## Ag<sub>3</sub>Bi<sub>4</sub>La<sub>3</sub> in I-43d
r²SCAN results
crystallographic density D<sub>x</sub>: 9.26 g/cm3
E<sub>hull</sub> (compound itself excluded from the hull): 45 meV atom⁻¹
cohesive energy of the solid: 3.71 eV/atom

## ScRh2Al in Fm-3m
r²SCAN results
crystallographic density D<sub>x</sub>: 7.80 g/cm3
cohesive energy of the solid: 5.79 eV/atom
total DOS at the Fermi energy: 0.117 per eV per atom

## AlBe<sub>2</sub>Cl<sub>8</sub>Ge<sub>4</sub>LiS<sub>8</sub> in Cc
r²SCAN results
crystallographic density D<sub>x</sub>: 2.42 g/cm3
E<sub>hull</sub> (compound itself excluded from the hull): 20 meV atom⁻¹
cohesive energy of the solid: 3.67 eV/atom

## BNSb<sub>3</sub> in P-3
r²SCAN results
crystallographic density D<sub>x</sub>: 5.59 g/cm3
E<sub>hull</sub> (compound itself excluded from the hull): 4 meV atom⁻¹
cohesive energy of the solid: 4.27 eV/atom
total DOS at the Fermi energy: 0.03 per eV per atom

## LiMgTiWO6 in R3
r2SCAN+rVV10 results
crystallographic density D<sub>x</sub>: 5.85 g/cm3
cohesive energy of the solid: 6.14 eV/atom
total DOS at the Fermi energy: 0.249 per eV per atom

## Al<sub>6</sub>NbZr in Fm-3m
r²SCAN results
crystallographic density D<sub>x</sub>: 4.40 g/cm3
E<sub>hull</sub> (compound itself excluded from the hull): 106 meV atom⁻¹
cohesive energy of the solid: 4.61 eV/atom
total DOS at the Fermi energy: 0.49 per eV per atom

## BaHfSe<sub>3</sub> in P2<sub>1</sub>/c
r²SCAN results
crystallographic density D<sub>x</sub>: 6.31 g/cm3
E<sub>hull</sub> (compound itself excluded from the hull): 28 meV atom⁻¹
cohesive energy of the solid: 5.10 eV/atom

## SrO<sub>2</sub> (strontium peroxide) in Pna2<sub>1</sub>
rev-vdW-DF2 results
crystallographic density D<sub>x</sub>: 4.47 g/cm3
E<sub>hull</sub> (compound itself excluded from the hull): -115 meV atom⁻¹
measured: SrO2 (tetragonal, I4/mmm): density = 4.78 g/cm³ (298 K)